Computed values

AuCoCuSn3 (space group P-3m1) by r2SCAN => unit-cell parameter a 4.091 Å, c-axis lattice parameter 15.85 Å, ρ 9.768 g/cm^3, mean distance to the closest neighbouring atom 2.597 Å
BaLaMn2S5 (space group P4/mmm), +1.5% biaxial strain in the (001) plane by PBEsol => unit-cell parameter a 4.749 Å, c-axis lattice parameter 8.736 Å, ρ 4.606 g/cm^3, mean distance to the closest neighbouring atom 2.533 Å, shortest S–neighbor distance in the first coordination shell 2.304 Å, longest S–X distance (X = first-shell neighbor) 2.393 Å